First-principles data

Ti on Hf's site next to Y on Hf's site in monoclinic HfO2 in P21/c (in its lowest form at each charge) was studied in DFT-r2SCAN (remark: not checked against measurements), where its lowest principal value of the force dipole tensor at defect charge q = -1, Fermi level at the top of the valence band (positive when it dilates the crystal) equals -0.5 eV, its second-largest principal value of the elastic dipole tensor Pij at q = -1 with the Fermi level at the valence band edge (positive sign for expansion) equals 3.4 eV and its P1 in the -1 charge state for EF = Ev (elastic dipole principal values ordered P1 ≥ P2 ≥ P3, positive for dilatation of the crystal) equals 8.4 eV. Within rev-vdW-DF2, an interstitial C atom beneath the Mo(100) surface (1.3 C atoms/nm², most stable site up to 2.15 Å deep) (remark: this method missed its lab check on pure metals) is found to have a reaction energy for CH4(g) → C(absorbed) + 2 H2(g) (negative if exothermic) of 1.41 eV and an energy with respect to surface-adsorbed C of 1.67 eV. Within DD-PBE0 on HSE06 geometries, the (Ge_La–F_O) defect complex in hexagonal lanthanum sesquioxide in P-3m1 (charge -1, spin 1/2, on the O site with 4 La at a mean 2.39 Å, about C1 symmetry, nucleus: Ge with 2 O at 1.93 to 1.99 Å and 1 La at 3.24 Å, part of the defect and with the most spin) (remark: this charge is never the stable one; the isotropic part lacks core polarization) is found to have an isotropic hyperfine coupling A_iso of the ⁷³Ge nucleus of 44.5 MHz and an anisotropic ⁷³Ge hyperfine coupling constant b (A∥ = a + 2b) of -26.3 MHz. Within DFT-HSE06, a Ga vacancy with added H near the interface of Al2O3 on GaN(0001) (0.8 Å into the GaN from interface 1, the Ga face, (0001), of GaN against Al2O3) (remark: one site in one model; this method missed its lab check) is found to have an isotropic HFCC (14N) of the atom with the largest spin population, charge state +2 of 30.0 MHz. Within transition-state theory with Eckart tunneling on ωB97M-V//ωB97X-D3(BJ), the gas-phase protolysis Pt(CH3)2(cod) + (CH3)2NNH2 → Pt(CH3N(CH3)NH)(CH3)(cod) + CH4 (cod: 1,5-cyclooctadiene) (remark: this method missed its lab check on rates) is found to have a log10 rate constant (cm3 molecule-1 s-1, 100 °C, high-P limit) of -35.0, a log10 rate constant (cm3 molecule-1 s-1, 200 °C, high-P limit) of -31.3, a log10 rate constant (cm3 molecule-1 s-1, 300 °C, high-P limit) of -28.7 and a log10 rate constant (cm3 molecule-1 s-1, 400 °C, high-P limit) of -26.8. Vacancy-mediated Cr diffusion in rhenium (Re) in P6_3/mmc (on Re's site, paired with a vacancy of Re) was studied in RPBE on r2SCAN geometries, where its μ(Cr) in the lowest-energy state equals 1.11 μB. Within LAK on r2SCAN geometries, Te-substituted GaAlAs2 (P-4m2, 1.56% of As atoms replaced, dopant density 3.4×10²⁰ cm⁻³) (ordered alloy, periodic array of neutral dopants, at the undoped r2SCAN lattice, no spin-orbit coupling) (remark: not checked against measurements) is found to have a Fermi level position above the conduction band edge of the undoped host in the rigid-band approximation (RBA) at the same electron count of 0.314 eV and a rigid-band density of states at the Fermi level of the undoped host at the same electron concentration of 3.6e+21 per eV per cm³. the reaction AlH(CH3)2* → AlH(CH3)* + CH3* on Al-terminated θ-CuAl2(001) precovered with 2.2 dmap per nm² (1.83 nm² cell, dmap: 1-dimethylamino-2-propoxide) was studied in RPBE//rev-vdW-DF2 (remark: the layer rearranges into a higher form than its reference, and a lower one may exist; the surface itself rearranges), where its forward activation barrier from the adsorbed reactant equals 1.43 eV. wz-ZnO with a cation-site Cd concentration of 25% ((0001) film at +2% biaxial strain, one quasi-random Zn36Cd12O48 cell, lowest unconstrained path found for polarization reversal in 48 formula units) was studied in HSE06 on r2SCAN+rVV10 geometries, where its calculated energy gap (at the transition state) equals 2.06 eV. MgZnO2 (Pmc21) with 12.5% of the Mg sites occupied by Mo (2.6×10²¹ cm⁻³) (ordered alloy, periodic array of neutral dopants, at the undoped r2SCAN lattice, site symmetry 1, no spin-orbit coupling) was studied in DFT-r2SCAN (remark: not checked against measurements; the host is distorted throughout the cell; another form is close in energy, and other methods may prefer it), where its calculated mean energy of the minority-spin in-gap impurity band above the valence band maximum equals 2.33 eV, its calculated lower edge of the minority-spin impurity band in the gap relative to the VBM equals 1.86 eV, its calculated upper edge of the minority-spin impurity band in the gap, measured from the valence band maximum equals 2.49 eV, its occupation of the minority-spin impurity band in the band gap equals 100 %, its projection of the spin-down (minority) in-gap impurity band onto the Mo atom equals 26 % and its contribution from the neighbours of Mo to the impurity band in the band gap (minority spin) equals 16 %. Within LAK ΔSCF on r2SCAN geometries, an O atom (neighbours Zn at 1.86 Å (which has 3 O), Zn at 1.95 Å (4 O), Zn at 2.02 Å (4 O), Zn at 2.12 Å (5 O); 2.69 Å from the defect) at an O vacancy (charge +2; the missing O was bonded to 1 In and 3 Zn; nearest metals Zn at 2.2 Å, Zn at 2.4 Å, Zn at 2.4 Å, In at 2.6 Å and Zn at 3.1 Å) in a-InZnO (In:Zn = 1:3) (remark: not checked against measurements; a learned potential made the glass; without the cell's charged background, about 0.2 eV higher per unit of positive charge) is found to have an O 1s XPS binding energy shift vs. the mean over O atoms in the defect-free film of 0.11 eV. Within DFT-HSE06, Ir_C in carbon (C) in Fd-3m (net spin 1 μB at charge 0 and 0 μB at charge -1) is found to have a mass-weighted lattice relaxation ΔQ between the 0 and -1 charge states of 1.75 amu^½ Å and a largest atomic displacement between the 0 and -1 charge states of 0.12 angstrom. The reaction O-Ti(NMe2)3* + O3 → O-Ti(NMe2)2(NMeCH2-OOOH)* (oxidant's insertion; following O-H* + Ti(NMe2)4 → O-Ti(NMe2)3* + HNMe2; the grafted Ti is bonded to one O of the surface) on hydroxylated anatase TiO2(001), with 4.7 terminal OH per nm² (1.28 nm² cell) was studied in HSE06-D3(BJ)//r2SCAN+rVV10 (remark: not checked against measurements; an electron probably moves on adsorption; one determinant describes ozone poorly; the starting surface has a lower form; the surface has already gained unpaired spins), where its activation energy with respect to the adsorbed reactant equals 0.54 eV and its overall reaction barrier, maximum energy rise from any state to a subsequent state equals 0.54 eV. Sn-doped GaN (P63mc, 2.78% of N sites substituted, 1.2×10²¹ cm⁻³) (periodic array of neutral dopants, at the undoped r2SCAN lattice, no spin-orbit coupling) was studied in HSE06 on r2SCAN geometries (remark: not checked against measurements), where its calculated mean energy of the lowest minority-spin Sn p level in the gap (above the valence band edge) equals 1.65 eV, its calculated bottom of the lowest minority-spin Sn p level in the gap (above the valence band edge) equals 1.48 eV, its calculated top of the lowest minority-spin Sn p level in the gap (above the valence band edge) equals 1.78 eV, its filling of the lowest minority-spin Sn p level in the gap equals 100 % and its share on Sn of the lowest minority-spin Sn p level in the gap equals 36 %. Si on Al's site next to interstitial H in theta-Al2O3 in C2/m (charge 0, C1 symmetry) was studied in RPBE at r2SCAN's lattice, where its silicon–hydrogen bond distance in the defect center equals 1.504 angstrom. Within RPBE//r2SCAN+rVV10, the reaction H2Se(g) → SeH* + H* (dissociative adsorption) at the two atoms of one dimer (bare As and bare As) on bare (001) face of GaAs with the β-type centered (4×4) reconstruction (the dimer is the middle one of its block, 1.28 nm² cell) (remark: r2SCAN+rVV10 missed its lab check on barriers) is found to have an activation energy with respect to the adsorbed reactant of 1.10 eV, an apparent activation energy (TS relative to the separated reactants) of 1.19 eV, a backward reaction barrier of 0.20 eV and an overall reaction barrier, maximum energy rise from any state to a subsequent state of 1.19 eV. a single Pt atom adsorbed on Ta(110) at a biaxial strain of −1.5% was studied in r2SCAN+rVV10 (remark: not checked against measurements), where its minimum activation energy for surface diffusion by hopping equals 0.643 eV. Fe_i in Ti2CN in I4_1/amd (an ordered alloy) was studied in RPBE on r2SCAN geometries, where its Fe site moment, m(Fe) equals 0.66 μB. Within r2SCAN+rVV10, Mn_2 on bare Si(100)-p(2×2) featuring buckled surface dimers, no passivation (lowest form found, unreacted with the surface) (remark: this method missed its lab check; the intact adatom is only metastable) is found to have an energy released per atom when isolated adatoms aggregate into the cluster (positive if exothermic) of 0.10 eV and a single-atom removal energy, referenced to an isolated adatom on the surface of 0.21 eV. HfH(NH2)CpCl2 adsorbed on Hf/N-terminated HfN(100) was studied in rev-vdW-DF2, where its longest C-C bond length in the adsorbate equals 1.42 angstrom, its longest Hf-Cl bond length in the adsorbate equals 2.65 angstrom, its r(Hf–H) within the adsorbate equals 1.93 angstrom and its r(Hf–N) within the adsorbate equals 2.23 angstrom. Within rev-vdW-DF2, HCO adsorbed on Ir(111) already carrying 2.9 PF3 adsorbates per square nanometre (1.03 nm² cell) is found to have a d(C_ads–Ir_surf), shortest of 1.95 angstrom, a d(O_ads–Ir_surf), shortest of 2.18 angstrom, a r(C–H) within the adsorbate of 1.11 angstrom and a r(C–O) within the adsorbate of 1.26 angstrom. The (H_i–Ga_Ge) defect complex in germanium (Ge) (at the measured lattice, charge 0, Cs but nearly C3v symmetry, local vibrational mode: the 3rd highest of 3) was studied in DFT-r2SCAN (remark: less sure, as it changed much with one k-point), where its proportion of the vibrational mode's kinetic energy localised on the hydrogen of the defect equals 0.33, its fractional contribution to the mode kinetic energy from a Ga neighbour 1.70 Å away from the H of the defect equals 0.18, its fraction of the mode's kinetic energy on a nearby Ge atom (larger contribution of 2 such atoms) equals 0.11, its fraction of the mode's kinetic energy on a nearby Ge atom (smaller contribution of 2 such atoms) equals 0.10, its fractional contribution to the mode kinetic energy from a Ge neighbour 1.57 Å away from the H of the defect equals 0.03 and its vibration angle of the defect's H atom from a ⟨110⟩ direction equals 16 deg. a V_N–H complex near the pseudomorphic Al0.25Ga0.75N/GaN(0001) interface (1.0 Å into the Al0.25Ga0.75N from interface 1, the Ga face, (0001), of GaN against Al0.25Ga0.75N) was studied in DFT-HSE06 (remark: one site in one model; this method missed its lab check), where its isotropic HFCC (69Ga) of the atom with the largest spin population, charge state +1 equals 788.6 MHz. the homogeneous gas-phase protolytic reaction between Ti(NH2)2Br2 and NH3 producing Ti(NH2)3Br and HBr was studied in CCSD(T)//ωB97X-D3(BJ) (remark: the same calculation in ωB97M-V missed its lab check on activation energies; the saddle lies below the separated products; its basis overbinds saddles with such heavy atoms, so the barrier is probably too low), where its activation enthalpy at 298 K relative to the separated reactants on the singlet surface equals 53.4 kJ/mol.